Q: What does DFT (r2SCAN) give for Sc4SbS3 in #194?
A: The Fermi-level DOS including spin-orbit effects is 0.55 per eV per atom.

Q: What does DFT (r2SCAN) give for MnP-type ZrTe in #62?
A: The Fermi-level DOS including spin-orbit effects is 0.38 per eV per atom.

Task: estimate the r2SCAN+rVV10 result for PaOIBr in #160.
Answer: Fermi-level DOS including spin-orbit effects 0.08 per eV per atom

Task: estimate the DFT (r2SCAN) result for NaCl-type YbS.
Answer: Fermi-level DOS including spin-orbit effects 1.00 per eV per atom

Task: estimate the r2SCAN+rVV10 result for Ni2SbTe2 in #194.
Answer: Fermi-level DOS including spin-orbit effects 0.41 per eV per atom

Task: estimate the DFT (r2SCAN) result for PtO in P42/mmc.
Answer: Fermi-level DOS including spin-orbit effects 0.10 per eV per atom and cohesive energy with SOC 4.38 eV/atom

Task: estimate the r2SCAN+rVV10 result for Fe2Te in #164.
Answer: Fermi-level DOS including spin-orbit effects 0.42 per eV per atom

Q: What does DFT (r2SCAN) give for BiNi2SnO6 in #146?
A: The Fermi-level DOS including spin-orbit effects is 0.06 per eV per atom.

Task: estimate the r2SCAN+rVV10 result for Ta2NbSe2S4 in #8.
Answer: Fermi-level DOS including spin-orbit effects 0.28 per eV per atom

Task: estimate the DFT (r2SCAN) result for Ti3AuH3 in Pm-3n.
Answer: Fermi-level DOS including spin-orbit effects 0.34 per eV per atom

Q: What does r2SCAN+rVV10 give for MnSbTe4 in #12?
A: The Fermi-level DOS including spin-orbit effects is 0.48 per eV per atom.

Task: estimate the DFT (r2SCAN) result for Ba6Ag3Au in #11.
Answer: Fermi-level DOS including spin-orbit effects 0.69 per eV per atom

Task: estimate the r2SCAN+rVV10 result for Ni2PTe2 in #194.
Answer: Fermi-level DOS including spin-orbit effects 0.51 per eV per atom

Task: estimate the r2SCAN+rVV10 result for 1T-SiTe2 in P-3m1.
Answer: Fermi-level DOS including spin-orbit effects 0.43 per eV per atom

Task: estimate the r2SCAN+rVV10 result for BaSrPt in #12.
Answer: Fermi-level DOS including spin-orbit effects 0.38 per eV per atom

Q: What does r2SCAN+rVV10 give for PdInBi in #63?
A: The Fermi-level DOS including spin-orbit effects is 0.39 per eV per atom.

Q: What does DFT (r2SCAN) give for TaPd2 in #71?
A: The Fermi-level DOS including spin-orbit effects is 0.57 per eV per atom.

Task: estimate the r2SCAN+rVV10 result for PdPtTe in #12.
Answer: Fermi-level DOS including spin-orbit effects 0.44 per eV per atom

Q: What does r2SCAN+rVV10 give for HgSbAs in C2/m?
A: The Fermi-level DOS including spin-orbit effects is 0.32 per eV per atom.

Task: estimate the DFT (r2SCAN) result for Hf6C5O in #12.
Answer: Fermi-level DOS including spin-orbit effects 0.19 per eV per atom and cohesive energy with SOC 7.84 eV/atom

Q: What does DFT (r2SCAN) give for Hf3TiN4 in #166?
A: The Fermi-level DOS including spin-orbit effects is 0.32 per eV per atom and the cohesive energy with SOC is 7.11 eV/atom.

Q: What does r2SCAN+rVV10 give for PtGeTe4 in #12?
A: The Fermi-level DOS including spin-orbit effects is 0.36 per eV per atom.

Q: What does r2SCAN+rVV10 give for CsPd2Bi2 in #12?
A: The Fermi-level DOS including spin-orbit effects is 0.36 per eV per atom.

Q: What does DFT (r2SCAN) give for Sc2BiSe in #166?
A: The Fermi-level DOS including spin-orbit effects is 0.53 per eV per atom.

Q: What does r2SCAN+rVV10 give for TiTe4 in #124?
A: The Fermi-level DOS including spin-orbit effects is 0.30 per eV per atom.

Q: What does DFT (r2SCAN) give for Ta6C3N in #146?
A: The Fermi-level DOS including spin-orbit effects is 0.45 per eV per atom and the cohesive energy with SOC is 8.04 eV/atom.

Task: estimate the r2SCAN+rVV10 result for Ta2PdSe2S4 in #12.
Answer: Fermi-level DOS including spin-orbit effects 0.16 per eV per atom

Task: estimate the r2SCAN+rVV10 result for Ca2PtGa in #160.
Answer: Fermi-level DOS including spin-orbit effects 0.61 per eV per atom

Task: estimate the r2SCAN+rVV10 result for Sr3Pt in #63.
Answer: Fermi-level DOS including spin-orbit effects 0.40 per eV per atom

Task: estimate the DFT (r2SCAN) result for Ti5TaC5 in C2/m.
Answer: Fermi-level DOS including spin-orbit effects 0.34 per eV per atom and cohesive energy with SOC 7.19 eV/atom

Q: What does r2SCAN+rVV10 give for NiCoTe4 in #10?
A: The Fermi-level DOS including spin-orbit effects is 0.32 per eV per atom.

Q: What does r2SCAN+rVV10 give for Ca2PtAl in #160?
A: The Fermi-level DOS including spin-orbit effects is 0.70 per eV per atom and the cohesive energy with SOC is 4.12 eV/atom.